1. hydrogenated amorphous silicon carbonitride (SiCN:H) with 21% H (modelled as Si46N32C26H28), one Ne atom, at one cell's bottleneck, in a ring of 10 Si, 7 C and 3 N atoms, centred 1.83 Å from the nearest atom of the undisturbed glass, closest contact Ne to H 1.97 Å, at the transition state: r2SCAN+rVV10 (remark: the glass is a bond-switching model) net Bader charge of the neon atom -0.04 e, Δr_max of the host atoms 0.15 angstrom, deformation energy of the glass 0.07 eV
2. glassy GeS2, one Ne atom, at the transition state in the bottleneck of one simulation cell, centered 2.69 Å from the nearest atom of the unperturbed glass, shortest contact Ne···S 2.78 Å: r2SCAN+rVV10 (remark: a learned potential made the glass; the top is approximate, as no saddle converged) net Bader charge of the neon atom -0.04 e, Δr_max of the host atoms 0.36 angstrom, deformation energy of the glass 0.06 eV